[r²SCAN] Ca₂Pt₃Cu (R3̄m, rhombohedral), neutral Cu-on-Ca antisite defect, 24-atom supercell: electronic DOS in a window of about ±0.4 eV centered on the Fermi energy = 0.437 states/eV per atom